{"formula": "monoclinic Si2GeN4", "sg": "No. 11", "case": "(010) face, 4.4 Å film", "xc": "DFT-PBEsol", "ionisation energy [eV]": 5.95}